Simulation summary

formula, symmetry, functional, result
YAgZnIn, F4̄3m, r2SCAN, closest Ag–In contact distance 2.98 angstrom; closest Y–Ag contact distance 2.98 angstrom; closest Y–Zn contact distance 2.98 angstrom
C14H26N2O12Zn, P-1, r²SCAN+rVV10, closest H–O contact distance 0.98 angstrom; closest H–C contact distance 1.08 angstrom; closest C–O contact distance 1.26 angstrom; nearest-neighbour spacing d(C–C) 1.33 angstrom; closest N–C contact distance 1.34 angstrom; closest Zn–O contact distance 2.08 angstrom
ScAs, P63/mmc, r2SCAN, closest Sc–As contact distance 2.77 angstrom
NiCoSe₄, P2₁/c, r2SCAN, nearest-neighbour spacing d(Se–Se) 2.40 angstrom; closest Co–Se contact distance 2.42 angstrom; closest Ni–Se contact distance 2.52 angstrom
CsZn₂CrI₈, R3̄, r²SCAN+U+rVV10, closest Zn–I contact distance 2.54 angstrom; closest Cr–I contact distance 2.76 angstrom; closest Cs–I contact distance 4.09 angstrom
Y₃RhIr₂In₂Sn, Amm2, r2SCAN, closest Rh–Sn contact distance 2.69 angstrom; closest Rh–In contact distance 2.75 angstrom; closest Ir–Sn contact distance 2.81 angstrom; closest Y–Ir contact distance 2.97 angstrom
NbPdS₂, P6₃/mmc, r2SCAN, closest Pd–S contact distance 2.29 angstrom; closest Nb–S contact distance 2.46 angstrom
GaTi₄Se₈, F4̄3m, r2SCAN, closest Ga–Se contact distance 2.43 angstrom; closest Ti–Se contact distance 2.50 angstrom
YMg₃Ag₂, P6₃/mmc, r2SCAN, closest Mg–Ag contact distance 2.80 angstrom; nearest-neighbour spacing d(Mg–Mg) 2.99 angstrom; closest Y–Ag contact distance 3.16 angstrom
CaCo(AsO₄)F, C2/c, r²SCAN+U, closest As–O contact distance 1.70 angstrom; closest Co–F contact distance 1.97 angstrom; closest Ca–F contact distance 2.21 angstrom
In₅Ga₄Sn, Cm, r2SCAN, nearest-neighbour spacing d(Ga–Ga) 2.68 angstrom; closest In–Ga contact distance 2.89 angstrom; closest In–Sn contact distance 3.01 angstrom
Fe5GaAl4, P4/mmm, r2SCAN, nearest-neighbour spacing d(Al–Al) 2.62 angstrom; nearest-neighbour spacing d(Fe–Fe) 2.62 angstrom; nearest-neighbour spacing d(Ga–Ga) 2.62 angstrom